Computed values

Task: estimate the PET-OMat-S (machine-learned potential) result for Co7Zr4Si6 (space group Im-3m).
Answer: G_VRH 114.8 GPa, Young's modulus (Voigt–Reuss–Hill average) 282.9 GPa, elastic stiffness coefficient c11 293.3 GPa, elastic stiffness coefficient c12 117.0 GPa, elastic stiffness coefficient c44 137.1 GPa and Poisson's ratio (Voigt–Reuss–Hill average) 0.232

Q: What does PBE give for Pt3NiY4Sb4 (space group P-43m)?
A: The G_VRH is 49.07 GPa, the Young's modulus (Voigt–Reuss–Hill average) is 125.8 GPa, the maximum phonon frequency at Γ (simulation cell) is 199.4 1/cm, the energy of mixing ΔE_mix (reference states: YNiSb and YPtSb, both in space group F-43m) is 8.176 meV per atom, the Poisson's ratio (Voigt–Reuss–Hill average) is 0.281 and the polycrystalline longitudinal sound velocity is 4.295 km s⁻¹.

Q: What does MACE-MPA-0+D3(BJ) (machine-learned potential) give for Ga2Al2CdMgO8 (space group Imm2)?
A: The G_VRH is 68.44 GPa, the Young's modulus (Voigt–Reuss–Hill average) is 181.3 GPa, the maximum phonon frequency at Γ (simulation cell) is 760.8 1/cm and the energy of mixing ΔE_mix (reference states: MgCdGa4O8 and MgCdAl4O8, both in space group F-43m) is 5.194 meV per atom.

Task: estimate the MACE-MPA-0 (machine-learned potential) result for Si3Ge2Sn (space group P3m1).
Answer: G_VRH 32.09 GPa, Young's modulus (Voigt–Reuss–Hill average) 83.32 GPa, elastic stiffness coefficient c11 115.1 GPa, elastic stiffness coefficient c12 48.92 GPa, elastic stiffness coefficient c13 41.86 GPa and elastic stiffness coefficient c33 124.8 GPa

Q: What does MACE-MPA-0+D3(BJ) (machine-learned potential) give for Al6Sb4AsP (space group C222)?
A: The G_VRH is 28.23 GPa, the Young's modulus (Voigt–Reuss–Hill average) is 74.48 GPa, the maximum phonon frequency at Γ (simulation cell) is 361.2 1/cm and the energy of mixing ΔE_mix (reference states: Al3Sb2P and Al3Sb2As, both in space group I-4m2) is -0.786 meV per atom.

Task: estimate the PBEsol+U result for ZnBa2TeO6 (space group Fm-3m).
Answer: G_VRH 58.52 GPa, Young's modulus (Voigt–Reuss–Hill average) 152.8 GPa, elastic stiffness coefficient c11 165.5 GPa, elastic stiffness coefficient c12 113.7 GPa, elastic stiffness coefficient c44 100.0 GPa and Poisson's ratio (Voigt–Reuss–Hill average) 0.305

Task: estimate the PET-OMAD-S (machine-learned potential) result for Hf5TiMo2N4 (space group C2).
Answer: G_VRH 93.49 GPa, Young's modulus (Voigt–Reuss–Hill average) 240.0 GPa, maximum phonon frequency at Γ (simulation cell) 645.6 1/cm, energy of mixing ΔE_mix (reference states: Ti3MoN2 and Hf3MoN2, both in space group Imm2) 13.34 meV per atom, Poisson's ratio (Voigt–Reuss–Hill average) 0.283 and polycrystalline longitudinal sound velocity 5.116 km s⁻¹

Q: What does PET-OMat-S (machine-learned potential) give for Ga2InMn9 (space group P-62m)?
A: The G_VRH is 76.01 GPa, the Young's modulus (Voigt–Reuss–Hill average) is 167.5 GPa, the maximum phonon frequency at Γ (simulation cell) is 270.2 1/cm, the energy of mixing ΔE_mix (reference states: Mn3Ga and Mn3In, both in space group P-6m2) is 19.80 meV per atom, the Poisson's ratio (Voigt–Reuss–Hill average) is 0.102 and the polycrystalline longitudinal sound velocity is 4.582 km s⁻¹.

Q: What does MACE-MPA-0 (machine-learned potential) give for MoTiN (space group I-4m2)?
A: The G_VRH is 82.47 GPa, the Young's modulus (Voigt–Reuss–Hill average) is 217.6 GPa, the elastic stiffness coefficient c11 is 439.4 GPa, the elastic stiffness coefficient c12 is 173.5 GPa, the elastic stiffness coefficient c13 is 163.3 GPa and the elastic stiffness coefficient c33 is 173.7 GPa.

Task: estimate the PET-OMat-S (machine-learned potential) result for Pd3PtSi4 (space group Cmc2_1).
Answer: G_VRH 57.57 GPa, Young's modulus (Voigt–Reuss–Hill average) 153.3 GPa, Poisson's ratio (Voigt–Reuss–Hill average) 0.331, polycrystalline longitudinal sound velocity 5.153 km s⁻¹, polycrystalline shear wave velocity 2.589 km s⁻¹ and Debye temperature from elastic constants 349.4 K

Q: What does EAM (force field) give for Ag3CuCo4 (space group P-6m2)?
A: The G_VRH is 41.35 GPa, the Young's modulus (Voigt–Reuss–Hill average) is 113.0 GPa, the elastic stiffness coefficient c11 is 206.1 GPa, the elastic stiffness coefficient c12 is 125.2 GPa, the elastic stiffness coefficient c13 is 99.55 GPa and the elastic stiffness coefficient c33 is 208.2 GPa.

Q: What does MACE-MPA-0 (machine-learned potential) give for LiInO2 (space group R-3m)?
A: The G_VRH is 42.73 GPa, the Young's modulus (Voigt–Reuss–Hill average) is 111.3 GPa, the elastic stiffness coefficient c11 is 219.6 GPa, the elastic stiffness coefficient c12 is 78.08 GPa, the elastic stiffness coefficient c13 is 34.87 GPa and the elastic stiffness coefficient c33 is 142.9 GPa.

Q: What does PET-OMat-S (machine-learned potential) give for TiNbInC (space group P-6m2)?
A: The G_VRH is 89.33 GPa, the Young's modulus (Voigt–Reuss–Hill average) is 218.1 GPa, the elastic stiffness coefficient c11 is 247.7 GPa, the elastic stiffness coefficient c12 is 64.31 GPa, the elastic stiffness coefficient c13 is 75.20 GPa and the elastic stiffness coefficient c33 is 247.1 GPa.

Q: What does PET-OMat-S (machine-learned potential) give for Cs2SnGeCl6 (space group P4/mmm)?
A: The G_VRH is 11.07 GPa, the Young's modulus (Voigt–Reuss–Hill average) is 28.79 GPa, the elastic stiffness coefficient c11 is 50.66 GPa, the elastic stiffness coefficient c12 is 10.60 GPa, the elastic stiffness coefficient c13 is 10.87 GPa and the elastic stiffness coefficient c33 is 50.18 GPa.

Task: estimate the MACE-MPA-0 (machine-learned potential) result for MgGeO3 (space group C2/m).
Answer: G_VRH 39.87 GPa, Young's modulus (Voigt–Reuss–Hill average) 106.7 GPa, Poisson's ratio (Voigt–Reuss–Hill average) 0.338, polycrystalline longitudinal sound velocity 6.117 km s⁻¹, polycrystalline shear wave velocity 3.025 km s⁻¹ and Debye temperature from elastic constants 453.9 K
Experiment gives MgGeO3 (ilmenite structure, R-3) a longitudinal speed of sound of 7.97 km/s (polycrystal) and a transverse speed of sound of 4.21 km/s (polycrystal).

Q: What does PBEsol give for InAlO3 (space group R32)?
A: The G_VRH is 90.11 GPa, the Young's modulus (Voigt–Reuss–Hill average) is 235.2 GPa, the elastic stiffness coefficient c11 is 355.2 GPa, the elastic stiffness coefficient c12 is 169.8 GPa, the elastic stiffness coefficient c13 is 121.2 GPa and the elastic stiffness coefficient c33 is 293.7 GPa.